ScPdNi4 (F-43m) / HSE06 / VRH Poisson's ratio 0.294 / longitudinal wave speed cL in a polycrystal 5.789 km/s / transverse sound velocity vt of the polycrystalline aggregate 3.126 km/s / elastic Debye temperature θD 446.1 K
IrAu3 (I4/mmm, no. 139) / r2SCAN / ρph(300 K) in the ab plane 17.29 uOhm cm / e-ph resistivity at 300 K (I ∥ c) 22.38 uOhm cm / λep 0.267 / 300 K electron mean free path 7.542 nm
CeAg2Ga (Fm-3m, no. 225) / r2SCAN / ΔEf -0.3 eV per atom
Ni2GaAl (P4/mmm) / PET-OMAD-S (machine-learned potential) / B0 155 GPa
CaPtTe (I41md, no. 109) / SCAN+rVV10 / ΔEf -1.2 eV per atom
TiPt5 (Cmmm, no. 65) / BEEF-vdW / ΔEf -0.6 eV per atom
YFe2Ga2C (P4/mmm, no. 123), -1.5% isotropic strain within the (001) plane / PBEsol / volume per atom 13 Å³ per atom
Mg2Pb3S3Se2 (R-3m, no. 166), -2% isotropic strain within the (10-10) plane / PBEsol / frequency of the lowest Γ-point optical mode (negative values denote imaginary frequencies) 37.61 1/cm